Calculated properties

r2SCAN meta-GGA run on Sc2Pt5Zn (Pbam), (100) surface, 13.9 Å film finished: electronic DOS in a window of about ±0.2 eV centered on the Fermi energy = 0.285 states/eV per atom
DFT (PBEsol) run on ScTaRuFe(110) slab (F-43m), film 4.4 angstroms in thickness finished: electronic DOS in a window of about ±0.2 eV centered on the Fermi energy = 1.163 states/eV per atom
DFT-LDA run on Co2Pt(100) slab (Pnma), film 7.7 angstroms in thickness finished: electronic DOS in a window of about ±0.2 eV centered on the Fermi energy = 1.183 states/eV per atom, spin polarization P close to the Fermi level = -59.77 %, maximum atom-resolved spin moment = 1.932 Bohr magnetons
HSE12s run on CaSc4Pd5, (110) film, about 9 Å thick (on the ordered crystal's own axes), with Sr for the outermost Ca finished: electronic DOS in a window of about ±0.2 eV centered on the Fermi energy = 0.524 states/eV per atom
DFT-LDA run on SrIr4Ga2Ge4 (I-42m), (001) surface, 4.5 Å film finished: electronic DOS in a window of about ±0.2 eV centered on the Fermi energy = 0.920 states/eV per atom
optPBE-vdW run on TiNbMo5 (Fmm2) finished: electronic DOS in a window of about ±0.2 eV centered on the Fermi energy = 0.854 states/eV per atom
HSE06 hybrid DFT run on CaYPt4Sn2 (P-6m2), (11-20) surface, 6.8 Å film (remark: doubtful) finished: electronic DOS in a window of about ±0.2 eV centered on the Fermi energy = 0.394 states/eV per atom
HSE06 hybrid DFT run on WNiSi, (001) slab, ~10 Å thick, indexed on the ordered crystal's axes finished: electronic DOS in a window of about ±0.2 eV centered on the Fermi energy = 0.410 states/eV per atom
LDA (VWN) run on W2Mo (Cmcm) finished: electronic DOS in a window of about ±0.2 eV centered on the Fermi energy = 0.524 states/eV per atom
r2SCAN+SOC run on Zr3Sn (Pm-3m), (111) surface, 10.2 Å film finished: electronic DOS in a window of about ±0.2 eV centered on the Fermi energy = 1.087 states/eV per atom
WC run on Y3CuZn2(101) slab (P4/mmm), film 13.2 angstroms in thickness finished: electronic DOS in a window of about ±0.2 eV centered on the Fermi energy = 0.987 states/eV per atom
MS0 run on BaMgGaSn2 (I-4m2), (100) surface, 9.4 Å film finished: electronic DOS in a window of about ±0.2 eV centered on the Fermi energy = 0.430 states/eV per atom
BEEF-vdW run on Ti5VRh6(001) slab (Immm), film 6.0 angstroms in thickness finished: electronic DOS in a window of about ±0.2 eV centered on the Fermi energy = 0.959 states/eV per atom
HSE12s run on LaYAgCu, (110) slab, ~8 Å thick, outermost Ag replaced by Au finished: electronic DOS in a window of about ±0.2 eV centered on the Fermi energy = 0.703 states/eV per atom
r2SCAN+SOC run on MgZr3Pt2PdIn2(010) slab (Amm2), film 19.6 angstroms in thickness finished: electronic DOS in a window of about ±0.2 eV centered on the Fermi energy = 0.614 states/eV per atom
DFT-LDA run on UGeTe(100) slab (I4/mmm), film 4.1 angstroms in thickness finished: electronic DOS in a window of about ±0.2 eV centered on the Fermi energy = 3.370 states/eV per atom, spin polarization P close to the Fermi level = 86.31 %, maximum atom-resolved spin moment = 1.859 Bohr magnetons